Calculated properties

crystal & case & theory & remark & result \\
\hline
unsupported (010) nanosheet comprising 2 cationic layers of orthorhombic Pca21-Hf$_{0.5}$Zr$_{0.5}$O$_2$ & polar axis c, Hf and Zr in alternate planes, in-plane lattice relaxed, with areas as cut, bare & one-shot HSE06 on r²SCAN+rVV10 orbitals and geometries & not checked against measurements; the film left that phase as it relaxed, and what it became depends on the search; the k-mesh can miss a band edge & mean IE of the two faces 8.41 eV; electron affinity averaged over both surfaces 3.36 eV; calculated band gap (counting any surface states) 5.05 eV \\
vacuum-separated ZrO$_2$ ($\bar{1}$01) slab containing 8 cation layers and constructed from the monoclinic structure (space group P21/c) & surface loading of 3 HCl for every 35 Å² of each face & one-shot HSE06 on r²SCAN+rVV10 orbitals and geometries & this method missed its lab check; sensitive to the arrangement of H; the k-mesh can miss a band edge & ionisation energy I from bulk E$_v$ (mean of top and bottom faces) 9.23 eV \\
antipolar Pbca HfO$_2$ (100) slab in vacuum (6 cation layers) & each surface loses 2 O per 26 Å² cell and gains 2 F per O lost, hkl referred to a 10.0 × 5.2 × 5.0 Å cell & HSE06 on r²SCAN+rVV10 geometries & not checked against measurements; the k-mesh can miss a band edge & mean IE of the two faces 8.37 eV; electron affinity averaged over both surfaces 2.56 eV; calculated band gap (counting any surface states) 5.81 eV \\